Calculated properties

Crystal; Space group; Case; Functional; Remark; Result
TiSiO4; Cmmm; under biaxial strain of +1.5% in the (010) plane, other dimensions fixed; DFT-PBE; -; "mh* (harmonic average over directions) 1.901 mₑ; strain energy per atom 9.265 meV atom⁻¹; half-trace of the in-plane stress tensor (compression negative) 10.20 GPa"
GeSi4; C2/m; uniaxially strained by +1% along [010]; DFT (LDA); -; mh* (harmonic average over directions) 0.191 mₑ
alpha-TiNBr; Pmmn; -; LDA+U; doubtful; mh* (harmonic average over directions) 0.376 mₑ
GeSb2S4; R3m; uniaxially strained by +1% along [0001], zero transverse strain; DFT (LDA); doubtful: the gap is so narrow that the bands may be inverted; mh* (harmonic average over directions) 0.178 mₑ
SnSrS3; Pnma; uniaxially strained by +4.5% along [100], zero transverse strain; PBE+D3(BJ); -; "mh* (harmonic average over directions) 0.845 mₑ; strain energy per atom 10.25 meV atom⁻¹; uniaxial stress (tension positive) 2.916 GPa"
VTa3O10; Pm; -; GLLB-SC; -; mh* (harmonic average over directions) 3.006 mₑ
SnZn2SiO6; R3; (0001)-plane biaxial strain: +2.4%; DFT-r2SCAN; -; "mh* (harmonic average over directions) 2.905 mₑ; strain energy per atom 16.27 meV atom⁻¹; half-trace of the in-plane stress tensor (compression negative) 10.40 GPa"
NbTaScYO8; P2; uniaxially strained by -3.6% along [001], zero transverse strain; DFT-PBEsol; -; "mh* (harmonic average over directions) 1.784 mₑ; strain energy per atom 14.45 meV atom⁻¹; uniaxial stress (tension positive) -10.58 GPa"
ZrHfGe2O8; C222; -; DFT-PBE; doubtful; mh* (harmonic average over directions) 5.001 mₑ
GeBiSbTe4; R-3m; 2 GPa; rVV10; -; mh* (harmonic average over directions) 0.045 mₑ
Ga2AlN3; Cc; -2% biaxial strain in the (001) plane; DFT-PBE; -; "mh* (harmonic average over directions) 0.491 mₑ; strain energy per atom 12.91 meV atom⁻¹; half-trace of the in-plane stress tensor (compression negative) -9.281 GPa"
MgGeAs2; Pna2_1; -; DFT-PBE; -; "mh* (harmonic average over directions) 0.160 mₑ; Hill-averaged shear modulus GH 24.81 GPa; VRH Young's modulus 64.17 GPa; Poisson's ratio from the Hill-averaged bulk and shear moduli 0.293; polycrystalline P-wave velocity 4.601 km s⁻¹"